Simulation summary

HSE06 predicts that Ag$_{2}$Al$_{2}$TeSe$_{3}$ (C2, #5) (remark: doubtful: it includes the strain energy of another functional's geometry) has an enthalpy of mixing ΔH$_{mix}$ from the I-42d end members AgAlTe$_{2}$ and AgAlSe$_{2}$ of 9.675 meV/atom.